Computed values

formula & space group & case & method & result & measured \\
\hline
bcc sodium & - & under 4 GPa & GGA-PBE & DOS within ~0.2 eV of E_F 0.389 states/eV per atom; Fermi velocity averaged over the Fermi surface 11.39 10⁵ m/s & - \\
AgPt & P4/mmm & - & PET-OMAD-S (machine-learned potential) & Debye temperature derived from elastic moduli 252.8 K & - \\
NaCl-type barium telluride & - & - & GGA-PBEsol & average electron effective mass 0.35 m₀ & - \\
cubic yttrium hexaboride & Pm-3m & under 10 GPa & GGA-PBEsol & electron-phonon resistivity at 300 K 30.8 μΩ·cm & YB6 (Pm-3m) at ambient pressure: resistivity 40 μΩ cm (ceramic, 298 K, hot-pressed, extrapolated to zero porosity) \\
HfGeO4 & I41/a & - & GGA-PBEsol & Voigt–Reuss–Hill shear modulus 99.52 GPa; isotropic Young's modulus in the Voigt–Reuss–Hill (VRH) scheme 261.8 GPa; elastic constant C11 434.9 GPa; elastic constant C12 179.1 GPa; elastic constant C13 141.8 GPa & - \\
orthorhombic AlGa2As3 & Imm2 & - & GGA-PBEsol & lowest zone-centre optic mode frequency (negative when imaginary) 73.87 1/cm; orientation-averaged phonon thermal conductivity at room temperature 30.74 W m⁻¹ K⁻¹; isotropic average of the lattice thermal conductivity tensor at room temperature in the absence of isotopic disorder 31.15 W m⁻¹ K⁻¹ & - \\
B3 zinc(II) oxide & - & under 15 GPa & GW (G0W0 from PBEsol) & calculated band gap 2.07 eV & ZnO (zinc blende, F-43m) at ambient pressure: band gap 3.27 eV \\
2H-silicon carbide & - & - & PBEsol on HSE06 bands + SOC & hole mobility within the (001) plane at room temperature 141.7 cm²/Vs; hole mobility along the c axis at room temperature 120.0 cm²/Vs; 300 K average hole mobility in the plane of the applied strain 141.7 cm²/Vs; out-of-plane hole mobility at room temperature (normal to the strain plane) 120.0 cm²/Vs & SiC (4H, P63mc): hole mobility 120 cm²/(V s) (in the basal plane, 298 K), hole mobility 120 cm²/(V s) (along c, 298 K), hole mobility 115 cm²/(V s) (298 K, undoped) \\